First-principles data

ordered ZrAuGa$_{0.5}$Al$_{0.5}$ in P$\bar{6}$m2 by DFT (PBEsol) => ΔE$_f$ -0.64 eV/atom
Ag2PbTe3 in Imm2 by DFT-LDA => ΔE$_f$ -0.01 eV/atom
K1 Li1 S2 Sn1 in C2/m by PET-OMAD-S (machine-learned potential) => ΔE$_f$ -0.96 eV/atom
In1 Ti3 in Pm$\bar{3}$n by mBEEF => ΔE$_f$ -0.19 eV/atom